Relaxed structures from a DFT study of the gas-phase protolysis W((CH3)3CN)2(N(CH3)2)2 + CH3OH → W((CH3)3CN)2(N(CH3)2)(CH3O) + HN(CH3)2

They can include metastable forms and fragments. Learned potentials proposed many of the starting structures.

A free molecule (11 C, 27 H, 3 N, 1 O and 1 W atoms, singlet), relaxed in ωB97X-D3(BJ):
43
pbc="F F F"
W 0.176 -1.049 -0.27
C -2.432 1.061 -2.661
H -2.926 1.989 -2.992
H -1.859 0.649 -3.506
H -3.209 0.331 -2.385
C -1.504 1.329 -1.467
C -2.31 1.874 -0.279
H -3.085 1.152 0.02
H -1.648 2.044 0.583
H -2.802 2.826 -0.541
C -0.401 2.319 -1.866
H -0.833 3.281 -2.188
H 0.198 1.909 -2.693
H 0.271 2.503 -1.015
N -0.897 0.08 -1.072
C 2.909 -0.055 2.604
H 2.187 -0.518 3.295
H 3.551 -0.849 2.192
H 3.539 0.645 3.177
C 2.172 0.675 1.472
C 1.248 1.754 2.054
H 0.719 2.281 1.246
H 0.496 1.295 2.715
H 1.823 2.493 2.636
C 3.181 1.303 0.5
H 3.819 2.037 1.018
H 2.653 1.813 -0.32
H 3.823 0.524 0.062
N 1.381 -0.294 0.753
C -2.389 -2.33 0.696
H -2.659 -3.402 0.668
H -2.717 -1.865 -0.242
H -2.947 -1.864 1.531
N -0.955 -2.162 0.873
C -0.477 -2.752 2.114
H -0.977 -2.294 2.989
H -0.681 -3.838 2.136
H 0.606 -2.604 2.22
C 0.569 -2.47 -2.856
H 0.16 -1.602 -3.403
H -0.236 -3.219 -2.744
H 1.376 -2.92 -3.457
O 1.087 -2.082 -1.601

The products' complex (13 C, 34 H, 4 N, 1 O and 1 W atoms, singlet), relaxed in ωB97X-D3(BJ):
53
pbc="F F F"
W -0.2 -0.57 -0.162
C 0.49 2.691 -1.86
H 0.614 3.772 -2.034
H 0.317 2.197 -2.829
H 1.424 2.292 -1.436
C -0.681 2.412 -0.907
C -0.429 3.074 0.454
H -1.252 2.843 1.148
H -0.346 4.169 0.357
H 0.503 2.689 0.892
C -1.99 2.941 -1.513
H -2.182 2.465 -2.487
H -2.837 2.717 -0.846
H -1.945 4.032 -1.663
N -0.804 0.984 -0.731
C 1.915 0.688 2.867
H 1.307 -0.038 3.428
H 2.767 0.993 3.496
H 1.29 1.571 2.666
C 2.405 0.066 1.55
C 3.236 -1.192 1.851
H 4.109 -0.946 2.478
H 2.624 -1.936 2.384
H 3.598 -1.651 0.918
C 3.256 1.078 0.767
H 3.56 0.651 -0.201
H 2.681 1.995 0.572
H 4.163 1.349 1.332
N 1.258 -0.3 0.764
C -2.767 -0.761 1.497
H -2.904 -0.278 2.485
H -3.053 -0.019 0.738
H -3.482 -1.611 1.454
N -1.396 -1.185 1.314
C -0.912 -1.946 2.448
H -1.534 -2.847 2.623
H -0.931 -1.346 3.38
H 0.12 -2.281 2.28
C -2.087 -3.042 -1.251
H -2.957 -3.493 -1.761
H -2.127 -3.282 -0.179
H -1.164 -3.465 -1.671
N -2.043 -1.586 -1.415
C -2.061 -1.186 -2.826
H -2.072 -0.09 -2.883
H -1.14 -1.549 -3.3
H -2.937 -1.598 -3.359
C 1.935 -1.655 -1.982
H 2.117 -2.491 -2.681
H 2.203 -0.714 -2.499
H 2.611 -1.768 -1.116
O 0.588 -1.657 -1.589
H -2.855 -1.185 -0.96
